The reaction O-H* + AlMe3 → O-AlMe2* + CH4 (first ligand exchange) on hydroxylated monoclinic HfO2(001), with 7.6 bridging OH per nm² (cell area 1.06 nm²) was studied in rev-vdW-DF2//r2SCAN+rVV10 (remark: r2SCAN+rVV10 missed its lab check on barriers), where its activation barrier (from the adsorbed state) equals 0.41 eV, its transition-state energy (relative to the separated reactants) equals -1.13 eV and its reverse barrier (from the adsorbed products) equals 1.36 eV.

One Ne atom in hydrogenated a-SiCN containing 39 atom % H (Si36N22C28H54 supercell) (most favorable site in one cell, center to nearest glass atom 2.72 Å before insertion, shortest contact after insertion 2.73 Å for Ne–H) was studied in r2SCAN on r2SCAN+rVV10 geometries (remark: not checked against measurements; the glass is a bond-switching model), where its solution energy (from the free gas, negative if bound) equals -0.05 eV.

polar o-Hf0.5Zr0.5O2 with 9.38% of the cations replaced by Ni and 4.69% of the O sites left vacant as compensation (zero stress, one Zr15Hf14Ni3O61 SQS supercell, coherent switching, oxygen moving across the cation planes, Pbcm pathway) was studied in DFT (PBEsol) (remark: the same calculation in r2SCAN+rVV10 missed its lab check; real films switch at far lower fields), where its intrinsic coercive field from the path's steepest slope (forward) equals 21.7 MV/cm and its intrinsic coercive field from the path's steepest slope (backward) equals 10.0 MV/cm.

Within HSE06 ΔSCF on r2SCAN geometries, a Zn atom (neighbours O at 1.93, 1.93, 1.95 and 2.15 Å; nearest metal Zn at 3.02 Å) in amorphous Ga-Zn oxide (Ga:Zn = 2:1) (defect-free, quenched sample 2) (remark: not checked against measurements; a learned potential made the glass) is found to have a core-level Zn 2p binding-energy shift (relative to its element's mean in the defect-free film) of -0.12 eV.

one N atom replacing one O atom in a-InGaZnO4 at a reduced density of 5.53 g/cm³ (site: O, original bonds: In 2.13/2.16/2.22/2.34 Å, Fermi level: CBM, reference states: ½N2 and ½O2) was studied in HSE06 (relaxed in HSE06) (remark: a learned potential made the glass; not checked against measurements, and a related check on crystals missed; one site in one model), where its formation energy (charge +1) equals 5.66 eV, its formation energy (charge 0) equals 4.74 eV and its formation energy (charge -1) equals 3.72 eV.

gaseous CuI⁻ (doublet, anion of: copper monoiodide) was studied in ωB97X-D3(BJ), where its zero-point energy equals 0.012 eV and its harmonic wavenumber equals 188 cm-1.

A vacant Co site (Va_Co) in CoSi2 (cobalt disilicide) in #225 was studied in RPBE (remark: the same calculation in r2SCAN missed its lab check on diffusion in compounds), where its effective formation energy (stoichiometric crystal at 300 °C) equals 0.75 eV.

A Ti atom (bonded to 4 O, and to O of the surface) of intact adsorbed Ti(OEt)4 on α-cristobalite SiO2(101) with 4.9 single silanols per nm² (coverage 0.61 per nm²) was studied in PBEsol ΔSCF on r2SCAN+rVV10 geometries (remark: not checked against measurements; less sure for a transition metal in a compound), where its core-level Ti 2p3/2 binding-energy shift (relative to Ti bonded to 4 O in gaseous Ti(OEt)4) equals 0.12 eV.

A suspended (111)-oriented film, 1.86 nm in thickness, of Cu (copper) in #225 (slab of 9 atomic layers, ordered F adlayer (9 atoms/nm²) on the top surface) was studied in RPBE on rescaled r2SCAN geometries, where its density of states at the Fermi level (per atom of the conductor) equals 0.322 states/(eV atom).

Within rev-vdW-DF2, cyclo-C(CH2CH3)CH2CH2CH2CH_ads at the Co(0001) surface is found to have a shortest bond from adsorbate C to surface Co of 2.07 Å and a longest C-C bond length within the adsorbate of 1.54 Å.

Within r2SCAN+rVV10, Hf(NMe2)4 adsorbed on TiN(111), with a full layer of O in the places of the next N, and H on one O in three (coverage 0.62 per nm², reacted: HfC8H27N4 (with H3 from the surface, on O)) (remark: not checked against measurements; an idealized termination; other products may be lower) is found to have a reactive adsorption energy from the gas (negative if exothermic) of -3.11 eV.

Within DFT (r2SCAN), a vacant Ga site (Va_Ga) in α-gallium mononitride (minimum-energy configuration at every charge state) (remark: the spin is unsure; not checked against measurements) is found to have a relaxation volume (charge 0) of 2.6 Å³, a slope of the formation energy with tensile biaxial strain in the (001) plane (charge 0) of -46 meV/% and a slope of the formation energy with tensile strain under uniaxial stress along [100] (charge 0) of -16 meV/%.

A C atom (in C9H17N2Zr; bonded to 3 H and N; one of 4 alike) of reacted ZrCp(NMe2)3 (split into C9H17N2Zr (on Ir) and C2H6N (on Ir)) on bare Ir(111) (coverage 0.98 per nm²) was studied in PBEsol ΔSCF on r2SCAN+rVV10 geometries (remark: not checked against measurements; other products may be lower), where its core-level C 1s binding-energy shift (relative to C bonded to 3 H and N in gaseous ZrCp(NMe2)3, after adding the adsorbate-free surface's work function) equals -0.10 eV.

Within DFT (r2SCAN), Pt2CuIn intermetallic in #123 is found to have a lattice constant a of 4.041 Å and a lattice constant c of 3.776 Å.

Slip by [010] on (001) in Cu3Ge in Pmmn (between atomic planes 1.48 Å apart, axes b < c < a) was studied in RPBE on r2SCAN geometries (remark: not checked against measurements; the true top may lie between two points), where its unstable stacking fault energy (also relaxed sideways) equals 624 mJ/m².

aqueous Ge-Si scission with HCl as the etching species (Ge(SiH3)(OH)2-SiH3 cluster for SiGe) (adduct-free direct pathway, 1 M etchant as a preformed complex, 3 added explicit waters) was studied in r2SCAN-D4/SMD//B3LYP-D4 (remark: this method missed its lab check; in ωB97M-V/SMD it lies below a neighboring minimum, so is no barrier from that side), where its Gibbs energy of the second transition state relative to the separated reactants (2 H transfers, 25 °C) equals 121.3 kJ/mol.

Within r2SCAN with half a core hole, an O atom (of a hydroxyl; neighbours Ga at 1.87 Å (which has 4 O), Ga at 1.95 Å (5 O); H at 1.002 Å; 1.0 Å from the defect) at interstitial H (charge +1; as a hydroxyl; nearest metals Ga at 2.4 Å, Ga at 2.4 Å, Ga at 2.7 Å, Ga at 2.7 Å and Ga at 2.7 Å) in amorphous form of Ga2O3 (broadening of 1 eV, energy axis shifted so the ZnO peak matches experiment) (remark: such values missed their lab check; a learned potential made the glass) is found to have an onset of the O K-edge absorption (where the cross-section reaches 0.25 Mb) of 534.14 eV, a centroid of the O K-edge absorption (over 528 to 548 eV) of 540.60 eV, a peak energy of the O K-edge absorption (1st of 2 peaks) of 537.8 eV and a peak energy of the O K-edge absorption (2nd of 2 peaks) of 541.2 eV.

Within LAK + Boltzmann transport with a constant mean free path, orthorhombic BaNi2P4 (r2SCAN-relaxed structure, a < b < c) (remark: not checked against measurements) is found to have a transverse orbital magnetoresistance Δρ/ρ (averaged over three axes, with field times mean free path at 100 T nm) of 1.2 %, a transverse orbital magnetoresistance Δρ/ρ (averaged over three axes, with field times mean free path at 1000 T nm) of 45 %, a longitudinal orbital magnetoresistance Δρ/ρ (averaged over three axes, with field times mean free path at 100 T nm) of 0.26 % and a longitudinal orbital magnetoresistance Δρ/ρ (averaged over three axes, with field times mean free path at 1000 T nm) of 7.1 %.

aqueous Ge–Ge hydrolysis of the germanium model cluster Ge(GeH3)3–GeH3 (extra explicit H2O: 3, medium: pure water, mechanism: direct with no adduct) was studied in LC-ωPBE-D3(BJ)/SMD//B3LYP-D4 (remark: this method missed its lab check; rough, as its top isn't a saddle; ωB97M-V's barriers for Ge and SiGe are far above those from measured etch rates), where its Gibbs energy barrier at 25 °C (largest rise from the reactants or any minimum reached first) equals 199.2 kJ/mol and its log10 of the Eyring rate per bond in s⁻¹ (25 °C, in pure water) equals -22.1.

the aqueous cleavage of the Si-O bond of Si(OH)2-O in the ring Si(OH)2O(Si(OH)2O)3 (a cluster model of SiO2) by water (3 further explicit waters, in pure water, associative path) was studied in PBE0-D3(BJ)/SMD//B3LYP-D4 (remark: this method missed its lab check), where its Gibbs energy of the product complex relative to the separated reactants (25 °C) equals -0.6 kJ/mol.

The reaction Si-H* + SiHCl3 → Si-Cl* + SiH2Cl2 on Si(110):H with one Si–H bond per top-layer atom (1.25 nm² slab cell, gas phase at 10 Pa) was studied in transition-state theory on ωB97M-V//r2SCAN+rVV10 (remark: r2SCAN+rVV10 missed its lab check on sticking probabilities), where its Arrhenius activation energy of the reaction from the adsorbed state (250 °C) equals 2.10 eV, its log10 of the rate constant of the reaction from the adsorbed state in s⁻¹ (250 °C) equals -8.3, its log10 of the reverse rate constant in s⁻¹ (250 °C) equals -8.7 and its log10 of the reaction probability per collision (250 °C) equals -21.8.

The reaction MoCl5 → MoCl4* + Cl* at a full inhibitor layer of isopropanol (bound by iPrOH → C3H7O* + ½ H2; 4.0 per nm²), less one molecule per cell, on clean W(110) (surface cell area 1.48 nm²) was studied in optB88-vdW//r2SCAN+rVV10 (remark: not checked against measurements; its electronic state is in doubt; other bonds change too; the inhibitors move aside, over an unknown barrier), where its reaction energy (from the separated reactants to the adsorbed products) equals -5.28 eV.

F loss from BF2I⁺ to give BFI⁺ in the gas phase was studied in ωB97M-V//ωB97X-D3(BJ) (remark: not checked against measurements), where its dissociation energy at 0 K equals 4.37 eV.

Sc-doped t-ZrO2 (P42/nmc) with 6.25% cation substitution, 1.56% charge-compensating and 1.56% uncompensated O vacancies per O site (fully relaxed Zr30Sc2O62 supercell, one special quasi-random structure) was studied in hybrid DFT (HSE06) (remark: not checked against measurements), where its shortest edge of the pseudocubic cell equals 5.070 Å, its middle edge of the pseudocubic cell equals 5.070 Å and its longest edge of the pseudocubic cell equals 5.176 Å.